Computed values

compound & symmetry & case & functional & remark & result \\
\hline
rhombohedral lanthanum aluminate & - & Ti$_{La}$ & DD-RSH-CAM & - & Ti–O nearest-neighbour bond length for charge +1 1.82 Å; Ti displacement from the ideal lattice site, charge state +1 0.94 Å; Ti–O nearest-neighbour bond length for charge 0 2.02 Å; Ti displacement from the ideal lattice site, charge state 0 0.86 Å; Ti–O nearest-neighbour bond length for charge -1 2.15 Å; Ti displacement from the ideal lattice site, charge state -1 0.74 Å \\
inverse spinel zinc orthostannate & P4$_1$22, no. 91 & Ti$_{i}$ & r2SCAN & the guest may have taken a host atom's site & Ti–O nearest-neighbour bond length for charge +4 1.89 Å \\